Task: estimate the r2SCAN+U result for Ca7BeMn8Te8O48 [P3].
Answer: bulk modulus 104 GPa

Q: What does DFT-r2SCAN give for Pd4B [Pm, no. 6]?
A: The bulk modulus is 179 GPa.

Task: estimate the DFT-r2SCAN result for Sr2ScHf2ON4 [R3m, no. 160].
Answer: bulk modulus 174 GPa

Q: What does r2SCAN+U give for disodium chromate (Na2CrO4) [R-3, no. 148]?
A: The bulk modulus is 28 GPa.

Q: What does r2SCAN+rVV10 give for LiB6C [Amm2]?
A: The bulk modulus is 195 GPa.

Q: What does DFT-r2SCAN give for CaCoN [P4/mmm, no. 123]?
A: The bulk modulus is 104 GPa.

Task: estimate the r2SCAN+rVV10 result for Be3TeSe2 [P3m1, no. 156].
Answer: bulk modulus 73 GPa

Task: estimate the DFT-r2SCAN result for YThRu2 [Amm2, no. 38].
Answer: bulk modulus 87 GPa

Task: estimate the DFT-r2SCAN result for TaW2MoTcO15 [P-1, no. 2].
Answer: bulk modulus 43 GPa

Q: What does r2SCAN+rVV10 give for Ti16N17 [I4/m, no. 87]?
A: The bulk modulus is 288 GPa.

Task: estimate the DFT-r2SCAN result for CsNa2Ba2H5Cl2 [I4/mmm].
Answer: bulk modulus 25 GPa

Q: What does r2SCAN+U give for ScIrMo2O8 [C2/m]?
A: The bulk modulus is 244 GPa.

Task: estimate the r2SCAN+rVV10 result for Cs2Sr3Ti4O11F2 [Fmm2, no. 42].
Answer: bulk modulus 80 GPa

Q: What does r2SCAN+rVV10 give for Rb12Cu4ZnNb6Te24 [C2, no. 5]?
A: The bulk modulus is 16 GPa.

Q: What does DFT-r2SCAN give for Pt5Cu3Zn [P-3m1, no. 164]?
A: The bulk modulus is 220 GPa.

Q: What does DFT-r2SCAN give for Sc3Se4 [I4/mmm]?
A: The bulk modulus is 74 GPa.